Computed values

Ta3Co2Mo4 (space group P-3m1, trigonal), lattice fixed to that of Ta3W2Mo4 by HSE06 => computed bandgap energy 0.0 eV